Computed values

a-InZnO (In:Zn = 1:1), Zn atom (bonded to 4 O at 1.89 to 2.04 Å) (the lower in coupling of 2 such), defect-free, quenched sample 1 | DFT (r2SCAN) (remark: such values missed their lab check; a learned potential made the glass) | quadrupole coupling C_Q of ⁶⁷Zn -23.6 MHz | field-gradient asymmetry η 0.88
formation of Cl⁻ and neutral SnCl(py) by DEA to SnCl2(py) in the gas phase, py: pyridine | B2GP-PLYP-D3(BJ)//ωB97X-D3(BJ) (remark: not checked against measurements) | thermochemical threshold energy at 0 K 0.57 eV
HBr on Si-terminated Mo3Si(110) | optB88-vdW//rev-vdW-DF2 (remark: the same calculation in rev-vdW-DF2 missed its lab check; some starts fell apart, so it may be short-lived) | adsorption energy (negative if bound) -0.38 eV
V_O defect in the interface region of a-HfO2 on a-InGaZnO4, 6.7 Å into the amorphous InGaZnO4 from interface 2, total charge +1, reaction: H in the O vacancy → the vacancy + H on a nearby anion | HISS + transition-state theory with a kT/h prefactor (remark: one path at one site in one model; not checked against measurements) | log10 of the zero-point-corrected forward rate per second (at 125 °C) -9.3 | log10 of the zero-point-corrected forward rate per second (at 400 °C) 0.0 | log10 of the zero-point-corrected reverse rate per second (at 125 °C) 2.7 | log10 of the zero-point-corrected reverse rate per second (at 400 °C) 7.1
clean RuAl(110), Cl atom (bonded to Al and 2 Ru of the surface; one of 2 alike) of reacted Cl2 (split into 2 × Cl (on Al and Ru)), coverage 1.00 per nm² | r²SCAN+rVV10 (remark: other products may be lower) | bond length Cl-Al (to the surface) 2.38 Å | shortest bond length Cl-Ru (to the surface) 2.46 Å | longest bond length Cl-Ru (to the surface) 2.51 Å | height above the adsorbate-free surface's top heavy atom 1.9 Å
otherwise hydrogen-covered silicon (110) surface, reaction PH3(g) → PH2* + H* (dissociative adsorption; PH2 goes to the Si atom and H to the Ge atom) at two bonded surface atoms (bare Si and bare Ge), 1.25 nm² cell | rev-vdW-DF2//r²SCAN+rVV10 (remark: not checked against measurements) | adsorption energy before reaction (negative if bound) -0.95 eV | reaction energy (from the separated reactants to the product) -1.71 eV
gas-phase dissociative electron attachment e⁻ + EtSH → CH2SH⁻ + CH3, parent molecule: ethanethiol | r²SCAN-D4//ωB97X-D3(BJ) (remark: not checked against measurements) | thermochemical threshold energy at 0 K 2.76 eV
initially adsorbate-free monoclinic ZrO2(-111) after uptake of 10.5 HF per nm², reaction HF(g) → HF(surface, split or whole), 1.33 nm² cell | RPBE//r²SCAN+rVV10 (remark: not checked against measurements; a rebuilt layer, which a real surface needn't reach) | mean reaction energy (from zero up to this coverage) -0.95 eV | mean reaction energy (from 6.8 per nm² up to this coverage) -0.49 eV
perovskite (SrTiO3)_4 containing 1 substitutional Hf at Ti positions, (001) film at -3% biaxial strain, space group P4 | r²SCAN+rVV10 (remark: not checked against measurements; for one orientation of the dopants) | share of O in the valence band edge 0.96 | share of Ti in the conduction band edge 0.96
substitutional nitrogen impurity (N_O) in an amorphous oxide of In and Ga in the atomic ratio 1:1, charge -1, as a nitride ion, with N bonded to Ga at 1.94 Å, Ga at 1.95 Å, Ga at 2.09 Å, In at 2.21 Å | DFT (r2SCAN) (remark: a learned potential made the glass) | highest harmonic wavenumber of the defect's atoms, with the host held 635 cm-1 | Bader charge of that N -1.57 e
H–Si(100)(2×1) with one Si–H bond per dimer atom, band of the bend of SiH bonded to three Si (2 modes per cell) at the reacting site before the step Si-H* + AlMe3 → Si-AlMe2* + CH4, 1.2 nm² cell | r²SCAN+rVV10 (remark: not checked against measurements; this method's intensities are noisy on Si and Ge, and weak ones by twofold or more) | infrared intensity (per cell, field normal to the surface) 0.9 km/mol
amorphous SiO2 with 4.1 OH per nm², reaction O-H* + Al(iBu)3 → O-Al(iBu)2* + isobutane (Al(iBu)3 = triisobutylaluminium), 1.45 nm² cell | ωB97M-V//r²SCAN+rVV10 (remark: r2SCAN+rVV10 missed its lab check on barriers; one patch of a glass that a learned potential made; the adsorbed and transition states count from slightly different forms of the surface; the reference surface relaxed to a lower form; the slab has a lower form) | activation barrier (from the adsorbed state) 0.57 eV